Computed values

r2SCAN predicts that InGa₂AlO₆ [R3] has a lattice constant a of 5.070 Å, a lattice constant c of 13.64 Å, a density of 6.186 g/cm³, a mean distance to the nearest neighbour of 1.935 Å, a shortest distance from O to its first shell of neighbours of 1.911 Å and a longest distance from O to its first shell of neighbours of 2.266 Å.
PBE gives CaAl₂HfO₆ [Imm2] an energy of formation of -3.08 eV per atom.
PBE predicts that awaruite (Ni₃Fe) (-1.5% biaxial strain in the (001) plane) has a density of 8.793 g/cm³, a mean distance to the nearest neighbour of 2.467 Å, a shortest distance from Fe to its first shell of neighbours of 2.467 Å, a longest distance from Fe to its first shell of neighbours of 2.506 Å and a strain normal to the (001) plane of 1.641 %.
SevenNet-l3i5 (machine-learned potential) gives Nb₅C₂N₃ [R-3m] (-1.2% biaxial strain in the (0001) plane) a volume of 11.1 Å³ per atom.
PBEsol gives LiAgClBr [P4/mmm] (+2.4% biaxial strain in the (100) plane) a volume of 20.8 Å³ per atom.
SCAN gives rock-salt CsBr [Fm-3m] (at 2 GPa) a volume of 43.1 Å³ per atom.
PBEsol predicts that TaSbO₅ [I4mm] has a lattice constant a of 5.283 Å, a lattice constant c of 9.235 Å, a density of 4.930 g/cm³, a mean distance to the nearest neighbour of 1.894 Å, a shortest distance from O to its first shell of neighbours of 1.856 Å and a longest distance from O to its first shell of neighbours of 1.922 Å.
PBEsol predicts that cubic Mn₃Ga [Fm-3m] (spins alternating (110) planes) has a density of 8.519 g/cm³ and a mean distance to the nearest neighbour of 2.448 Å. As measured, Mn3Ga (tetragonal, I4/mmm) has a density of 7184 kg/m³ (300 K, from X-ray cell).